formula & symmetry & theory & result \\
\hline
Hf8C3N4 & C2/m & DFT (r2SCAN) & average Bader volume per Hf atom 12.6 Å³; average Bader volume per C atom 13.9 Å³; average Bader volume per N atom 12.2 Å³ \\
Cd$_{3}$PAt$_{3}$ & Pm & r²SCAN+rVV10 & average Bader volume per Cd atom 24.3 Å³; average Bader volume per P atom 30.5 Å³; average Bader volume per At atom 51.7 Å³ \\
ScMg$_{3}$Ag$_{4}$ & P4/mmm & DFT (r2SCAN) & average Bader volume per Sc atom 11.8 Å³; average Bader volume per Mg atom 6.4 Å³; average Bader volume per Ag atom 29.4 Å³ \\
LaInSnGe & Pmmm & DFT (r2SCAN) & average Bader volume per La atom 22.4 Å³; average Bader volume per In atom 25.1 Å³; average Bader volume per Sn atom 28.3 Å³; average Bader volume per Ge atom 26.1 Å³ \\
W$_{5}$CrIr$_{6}$ & Immm & DFT (r2SCAN) & average Bader volume per W atom 13.1 Å³; average Bader volume per Cr atom 9.6 Å³; average Bader volume per Ir atom 16.8 Å³ \\
MgPuS2 & P-3m1 & DFT (r2SCAN) & average Bader volume per Mg atom 5.8 Å³; average Bader volume per Pu atom 20.8 Å³; average Bader volume per S atom 26.7 Å³ \\
Rb2AgMnS4 & Fddd & r²SCAN+rVV10 & average Bader volume per Rb atom 28.8 Å³; average Bader volume per Ag atom 21.0 Å³; average Bader volume per Mn atom 10.2 Å³; average Bader volume per S atom 31.5 Å³ \\
LaPdZn$_{2}$In & Imm2 & DFT (r2SCAN) & average Bader volume per La atom 23.1 Å³; average Bader volume per Pd atom 23.5 Å³; average Bader volume per Zn atom 18.3 Å³; average Bader volume per In atom 22.3 Å³ \\